compound & space group & theory & density ρ [g/cc] & mean distance to the closest neighbouring atom [Å] & unit-cell parameter a [Å] & cell length c [Å] & avg. NN distance at the Sc site (6 neighbors) [Å] \\
\hline
ScTlS2 & R-3m & r²SCAN & 5.580 & 2.754 & 3.798 & 22.40 & 2.608 \\